First-principles data

According to DD-RSH-CAM, S(O) in tungsten trioxide (P21/c) (on the 4e site with 2 W neighbours at a mean 1.97 Å) (remark: this charge state isn't settled) has a distance from the S atom to its nearest neighbour, O (charge +6) of 1.53 Å, a displacement of the S atom from the lattice site (charge +6) of 1.97 Å, a distance from the S atom to its nearest neighbour, W (charge 0) of 2.15 Å and a displacement of the S atom from the lattice site (charge 0) of 0.71 Å.